First-principles data

| Crystal | Symmetry | Functional | VRH shear modulus G [GPa] | E$_{Hill}$ [GPa] | Elastic stiffness coefficient c$_{11}$ [GPa] | Elastic stiffness coefficient c$_{12}$ [GPa] | Elastic stiffness coefficient c$_{13}$ [GPa] | Elastic stiffness coefficient c$_{33}$ [GPa] |
|---|---|---|---|---|---|---|---|---|
| GdPRh | I4$_1$md | PET-OMat-S (machine-learned potential) | 37.85 | 102.6 | 147.1 | 81.22 | 112.4 | 204.2 |